First-principles data

- NbSi2 [P6222], dissolved Os, rich limits set by the pure elements or spontaneous vacancies, ignoring other compounds: RPBE on r²SCAN geometries (remark: not checked against measurements) equilibrium activation energy of diffusion as an interstitial, from its most stable site (Nb-rich) 3.47 eV, equilibrium activation energy of diffusion as an interstitial, from its most stable site (Si-rich) 5.05 eV
- a Ga dangling bond (backed by three As) near the interface of Al2O3 on In0.5Ga0.5As(110), 0.8 Å into the In0.5Ga0.5As from interface 2, the lower (110) face of In0.5Ga0.5As against Al2O3, total charge +1, reaction: Ga-H + H on an anion → bare Ga + H2: r²SCAN (remark: one path at one site in one model; an end point may not be fully relaxed; the path dips below its start; not checked against measurements) reaction energy (final less initial state) -0.01 eV
- interstitial Ga near the interface of amorphous Al2O3 on amorphous InGaZn4O7, 0.2 Å into the amorphous Al2O3 from interface 1, bonded to 4 O at charge +3, bonded to 3 O + 2 Zn at charge +1, Fermi level at the VBM of amorphous InGaZn4O7, against α-Ga: HSE06 (remark: one site in one model; a hybrid's energy for a metal is a doubtful reference; not checked against measurements) formation energy (charge +1) -1.58 eV
- β-Ga2O3 [C2/m, no. 12], Ca substitutional on Ga neighboring a F substitutional on O, charge 0, on the O site with 3 Ga at 1.84 to 1.94 Å and the Ga site with 6 O at 1.94 to 2.07 Å, atom: O with 2 Ga at 1.79 to 1.80 Å and 1 Ca at 2.15 Å, 2.1 Å from the defect: HSE06 ΔSCF on r²SCAN geometries (remark: such values missed their lab check) core-level O 1s binding-energy shift (relative to the same site in the perfect crystal) -0.75 eV, core-level O 1s binding-energy shift (relative to the mean over O's sites in the perfect crystal) -0.62 eV